First-principles data

Y2Ir3Ge (R-3m)
functional: r2SCAN
field gradient Vzz (Ir): 22.1 ×10²¹ V/m²
field gradient's asymmetry (Ir): 0.88
quadrupole coupling size (Ir): 437 MHz
highest NQR line (Ir): 245 MHz

Ba8PtAgAu2 (P2/m), 197Au Mössbauer effect
functional: r2SCAN
quadrupole splitting (Au): 0.58 mm/s
field gradient Vzz (Au): 4.86 ×10²¹ V/m²
field gradient's asymmetry (Au): 0.89

rhombohedral lanthanum aluminium oxide (R-3c), F_O-Va_Al associate
functional: r2SCAN
remark: the host may rearrange around F_O–v_Al(+2); the host may rearrange around F_O–v_Al(+1); a level of F_O–v_Al may be missing
transition level above valence band (+2/+1): -0.03 eV

La2Co2P2N (C2/m)
functional: r2SCAN + SOC
magnetic anisotropy constant: 0.59 MJ/m³
magnetic anisotropy energy: 0.22 meV per magnetic atom
magnetic anisotropy field: 5.6 T
magnetic hardness parameter: 3.23
bound on the energy product: 14 kJ/m³

ordered Hg0.5Cd0.25Zn0.25S (I-42m), Va_Hg
functional: r2SCAN with HSE06 band edges
transition level above valence band (0/-2): 0.68 eV
transition level below conduction band (0/-2): 0.68 eV

Rb4UPu3S8 (R-3m)
functional: r2SCAN+rVV10
magnetic moment: 1.12 μB/atom

LiBaGe2 (Pnma), electrons
functional: r2SCAN + SOC
remark: The undoped crystal's own electrons and holes change the coefficient by 10 μV/K or more up to 10²¹ per cm³ at 300 K, up to 10²¹ at 600 K and up to 10²¹ at 900 K, and the second set's often at heavier doping and lower temperature too. Those values, of which some even have their sign reversed, hang on the overlap, and on giving electrons and holes the same relaxation time. r2SCAN can close a real gap. HSE06 gives these bands no gap
Seebeck coefficient at 600 K (doping 1e+20 per cm³): 3 μV/K

La3CoTe (P63/m)
functional: r2SCAN + SOC
orbital moments (spins along c, La): -0.012 μB
orbital moments (spins along [0.48 1 0], La): -0.014 μB
orbital moments (spins along [0.48 1 0], Co): 0.063 μB